Ca2AcCu3O6 (space group C2/m) / r²SCAN+rVV10 / formation energy per atom: -2.16 eV atom⁻¹
NbRh (space group Pmma) / r2SCAN / formation energy per atom: -0.43 eV atom⁻¹
cadmium indium selenide (CdIn2Se4) (space group I-42m, no. 121) / HSE06 / formation energy per atom: -0.70 eV atom⁻¹
CsCl-type YbCd / BEEF-vdW / formation energy per atom: -0.34 eV atom⁻¹
SrPt2Ag3 (space group P6/mmm, no. 191) / r2SCAN / formation energy per atom: -0.33 eV atom⁻¹
SrPb3 (space group Pm-3m, no. 221) / r2SCAN / formation energy per atom: -0.45 eV atom⁻¹
LiSnAsTe (space group Pmn21) / PBEsol / formation energy per atom: -0.35 eV atom⁻¹
AgGaTe2 (space group I-42d) / r2SCAN / formation energy per atom: -0.34 eV atom⁻¹ [lab value: formation enthalpy = -140.2 kJ/mol, or -0.3633 eV/atom]
Ce4MgCo6Ge6 (space group Im-3m) / r2SCAN / formation energy per atom: -0.47 eV atom⁻¹
cesium selenocyanate (CsSeCN) (space group Pnma, no. 62) / r²SCAN+rVV10 / formation energy per atom: -0.48 eV atom⁻¹
BaB2Se6 (space group Cmce, no. 64) / r²SCAN+rVV10 / formation energy per atom: -0.69 eV atom⁻¹
LaBrCl2 (space group P21/m, no. 11) / r²SCAN+rVV10 / formation energy per atom: -2.68 eV atom⁻¹
lanthanum hexaboride (LaB6) (space group Pm-3m, no. 221) / r2SCAN / formation energy per atom: -0.63 eV atom⁻¹ [lab value: formation enthalpy = -400 kJ/mol (cubic hexaboride)]
PdMo2O7 (space group P1) / HSE06 / formation energy per atom: -1.57 eV atom⁻¹
K2(IO3)(NO3) (space group R3, no. 146) / r2SCAN / formation energy per atom: -0.97 eV atom⁻¹
Ta2Te3 (space group C2/m, no. 12) / optB86b-vdW / formation energy per atom: -0.34 eV atom⁻¹